DFT results

| formula | symmetry | case | theory | remark | result | observed |
|---|---|---|---|---|---|---|
| MoSiC2 | R3m | (11-20) surface, 7.8 Å film | PBE | - | surface energy 1.82 J/m² | - |
| Ta4CN | P-3m1 | neutral C vacancy, 24-atom cell, from the pure elements | SCAN | doubtful: it includes the strain energy of another functional's geometry | formation energy 2.99 eV | - |
| NbSeSBr2 | Cm | - | rev-vdW-DF2 | - | hole mass (harmonic mean over directions) 1.629 m_e | - |
| Hf3TiSi2C6 | P31m | - | LDA | - | hole mass (harmonic mean over directions) 0.607 m_e | - |
| TaMo2CuAl7 | Cm | neutral Mo vacancy (next to 9 Al and 3 Cu), 33-atom cell, from the pure elements | PBEsol | - | formation energy 0.88 eV | - |
| Rb2S3 (100) surface | Cmc2_1 | 11.3 Å film | HSE06@PBE | - | calculated band gap 2.41 eV | - |
| CrMoCN | P3m1 | - | MACE-MPA-0 (machine-learned potential) | - | lowest optical phonon at the zone centre (negative if imaginary) 148.1 cm⁻¹ | - |
| MoSi2-type Hf2Cu | I4/mmm | (001) surface, 16.5 Å film | PBEsol | - | mean distance to the nearest neighbour 2.784 Å; distance between the film's outermost nuclei 14.26 Å; shortest distance between two atoms 2.754 Å | - |
| β-MoSi2 | P6222 | (0001) surface, 6.6 Å film | PBEsol | - | work function 4.28 eV | MoSi2 (I4/mmm): work function 4.73 eV |
| Ga2HfMoO8 | Cm | - | SCAN | doubtful: it includes the strain energy of another functional's geometry | formation energy -2.48 eV per atom | - |
| Na3Ag2Cl5 | C2/m | O substituting for Cl (site 1 of 3), 1 in 15 | PBE | - | substitution energy 2.68 eV | - |
| InGaNAs | P3m1 | In_Ga[0] defect (next to 1 N), 32-atom cell | PBEsol | - | largest shift of a host atom 0.166 Å | - |
| HfZrSe4 | P2_1/m | nanosheet, 1 layer | LDA | - | ionization potential 5.70 eV | - |
| In4SbAs3 | P-43m | - | r²SCAN+D4 | - | volume 29.8 Å³ per atom | - |
| VTaC2 | P4/mmm | - | PBE | - | bulk modulus 309 GPa | - |
| CrOCl | - | nanosheet | PBE+U | - | electron affinity 4.98 eV | - |
| CsO3Cl (100) surface | Pmn2_1 | 9.8 Å film | HSE06@PBE | - | calculated smallest direct gap 6.713 eV | - |
| InGaBi2 (001) surface | P-4m2 | 14.4 Å film | WC | doubtful: it includes the strain energy of another functional's geometry | surface energy 0.33 J/m² | - |
| Al5BO | C2 | - | MACE-MPA-0 (machine-learned potential) | - | formation energy -0.43 eV per atom | - |
| HfNbC2 | P-6m2 | - | PBE | - | formation energy -0.66 eV per atom | - |
| AlB2P3 (110) surface | Cmc2_1 | 15.5 Å film | PBE | - | ionization potential 5.01 eV | - |
| Cs2SnI6 double perovskite | - | - | PBEsol+D3(BJ) | doubtful: it includes the strain energy of another functional's geometry | formation energy -1.36 eV per atom | - |
| RbCa2AsSe | I-4m2 | Br substituting for Se, 1 in 5 | r2SCAN | - | lattice constant a 5.033 Å; lattice constant c 16.19 Å; mean distance from the doped site to its 2 nearest neighbours 2.886 Å; change in volume per atom 0.996 % | - |
| HfZrCN | P4/mmm | - | PET-OMat-S (machine-learned potential) | - | shear modulus (Hill average) 166.2 GPa; Young's modulus (Hill average) 404.4 GPa; elastic constant C11 449.8 GPa; elastic constant C12 156.0 GPa; elastic constant C13 103.8 GPa; elastic constant C33 512.2 GPa | - |